First-principles data

Hf2TaS5Te [P3m1, #156], P atom occupying a S lattice site (P_{S}) (site 4 of 5), 1 out of 20 by r2SCAN+D3(BJ) => lattice parameter a 3.582 Å, cell parameter along the c axis 18.06 Å, average nearest-neighbor distance at the 3-coordinate dopant site 2.538 Å, relative change in volume per atom -0.693 %
NaLa2TaO6 [R3] by r2SCAN => lattice parameter a 5.851 Å, cell parameter along the c axis 14.22 Å
SnZnO2 [Pm], neutral Sn-on-Zn antisite (site 1 of 2), 32-atom cell by DSH => theoretical max. energy gap near E_F 1.472 eV, theoretical occupied-unoccupied gap 1.472 eV
In4Al3P6As [R3m, #160] by HSE12s => theoretical max. energy gap near E_F 1.815 eV, theoretical occupied-unoccupied gap 1.815 eV
Rh2CuNiAl2 [Fmm2, #42] by N12 (remark: doubtful: it relaxed to a cell whose proportions differ from the given one's by over 8%) => mean density of states in a window of roughly ±0.4 eV centred on E_F 0.626 states/eV per atom, energy of mixing ΔE_mix (reference states: RhCuAl and RhNiAl, both in space group Fmmm) 4.950 meV atom⁻¹
Ru3Pt5 [P4/mmm], Ag substituting for Ru (site 2 of 2), 8.33% Ag by PBEsol => mean density of states in a window of roughly ±0.4 eV centred on E_F 1.301 states/eV per atom
MgZnO2 (010) [Pmc21, #26], 5.6-Å-thick slab by HSE06@PBE => ionization potential 6.81 eV
PdAuAl2 [Pmn21] by r2SCAN => mean density of states in a window of roughly ±0.4 eV centred on E_F 0.233 states/eV per atom
PtPd8As2 [P-1], neutral Pd vacancy (next to 2 As), 33-atom cell by HSE06 => mean density of states in a window of roughly ±0.4 eV centred on E_F 0.479 states/eV per atom
Ga2SeS [Pm, #6], 2D sheet, number of layers: 2 by PBEsol+D3(BJ) => hole effective mass m_h* harmonically averaged over directions 2.997 m_0
Fe4Rh5Zn (110) [P4/mmm, #123], 8.4-Å-thick slab by HSE06 => magnetization M 1.85 Bohr magnetons per atom
neptunium diarsenide [P4/nmm, #129], neutral missing Np atom (V_{Np}), As-rich case, periodic cell with 24 atoms by HSE06 (remark: doubtful: it includes the strain energy of another functional's geometry) => defect formation enthalpy ΔH_f 3.63 eV
Pb2Sn2HgS5 (010) [Cm, #8], 6.2-Å-thick slab by HSE06 => theoretical lowest direct bandgap 1.445 eV
Ag2SeO4 [Fddd] by r2SCAN+D3(BJ) => theoretical lowest direct bandgap 1.069 eV
Zr4InSiC2 [P-6m2], neutral Zr vacancy (site 2 of 2), 32-atom cell, from the pure elements by r2SCAN => defect formation enthalpy ΔH_f 5.07 eV
Mn3Co2 [C2/c] by LDA => theoretical E_g 0.00 eV